Calculated properties

Compound  Case  Method  Remark  Result
the reaction Co(Me-amd)2* → Co(CH3NC(CH2)NCH3)(Me-amd)* + H* on Si-terminated CoSi2(111) precovered with 5.4 CH3 per nm²  1.49 nm² cell, Me-amd: N,N'-dimethylacetamidinate  RPBE//rev-vdW-DF2  the surface itself rearranges  energy of the transition state relative to the gas-phase reactant 2.42 eV; energy of the transition state less that on the clean surface, both relative to the gas 3.15 eV
luzonite AlGa3As4  rhenium replacing aluminum (Re_Al), ordered alloy  r²SCAN with HSE06 band edges  -  zero phonon line (electron capture at charge +1) 1.27 eV; relaxation energy (electron capture at charge +1) 0.08 eV; emission width at 300 K (electron capture at charge +1) 0.16 eV
cation-codoped polar orthorhombic Hf0.5Zr0.5O2 containing Sr (6.25% of cation sites) and Ta (12.5% of cation sites)  no applied stress, one SQS realization with cell contents Hf13Zr13Ta4Sr2O64  r²SCAN+rVV10  not checked against measurements  lattice constant a 5.264 Å; lattice constant b 5.050 Å; lattice constant c 5.104 Å
cation-codoped polar orthorhombic HfO2 containing Si (6.25% of cation sites) and Sn (6.25% of cation sites)  cell relaxed to zero stress, single Hf28Si2Sn2O64 SQS, lowest-energy polarization inversion path found with no imposed uniformity, 32 f.u.  HSE06 on r²SCAN+rVV10 geometries  the polar phase is strongly distorted; the saddle is unconfirmed  calculated band gap (at the transition state) 6.00 eV
amorphous-phase Ga2O3  O atom (bonded to 3 Ga; 3.46 Å from the defect) (the higher in coupling of 2 such) at an O vacancy (charge +2; the missing O was bonded to 3 Ga; nearest metals Ga at 1.6 Å, Ga at 2.0 Å, Ga at 2.1 Å, Ga at 3.6 Å and Ga at 3.6 Å)  HSE06 on r²SCAN geometries  such values missed their lab check; a learned potential made the glass; includes a lasting rearrangement of the glass  quadrupole coupling C_Q of ¹⁷O 6.64 MHz
amorphous mixed oxide of indium, gallium and zinc in the atomic proportions 2:1:3  O atom (neighbours Zn at 1.98 Å (which has 4 O), In at 2.05 Å (4 O), In at 2.22 Å (6 O); 2.28 Å from the defect) at an O vacancy (charge +2; the missing O was bonded to 3 In and 1 Zn; nearest metals Zn at 2.1 Å, In at 2.2 Å, In at 2.4 Å, In at 2.6 Å and In at 3.5 Å)  r²SCAN with a full core hole  such values missed their lab check; a learned potential made the glass; includes a lasting rearrangement of the glass  shift of the onset of the O K-edge absorption (relative to the same atom without the defect) -0.08 eV; shift of the centroid of the O K-edge absorption (relative to the same atom without the defect) -0.23 eV
β-Si3N4(0001) with NH2 at 6.0 × 10¹⁴ cm⁻² and NH at 6.0 × 10¹⁴ cm⁻²  reaction N-SiH3* + N2H4 → N-SiH2(NHNH2)* + H2 (co-reactant's ligand exchange; following N-H* + SiH3(NiPr2) → N-SiH3* + HNiPr2; the grafted Si is bonded to one NH of the surface), A_cell = 1.50 nm²  r²SCAN+rVV10  -  calculated gap of the thin slab with its surface states (before the step) 3.90 eV; calculated gap of the thin slab with its surface states (after the step, with any gaseous product gone) 3.94 eV
F-terminated monoclinic HfO2(001) (7.6 bridging F/nm²)  Si atom (in F3Si; bonded to 3 F, and to O of the surface) of reacted SiF4 (split into F3Si (on Hf and O) and F (on Hf)), adsorbate coverage of 0.95 per nm²  PBEsol ΔSCF on r²SCAN+rVV10 geometries  not checked against measurements; one of several forms of this termination; the surface is metastable, as it has a lower form; other products may be lower  core-level Si 2p3/2 binding-energy shift (relative to Si bonded to 4 F in gaseous SiF4) -1.59 eV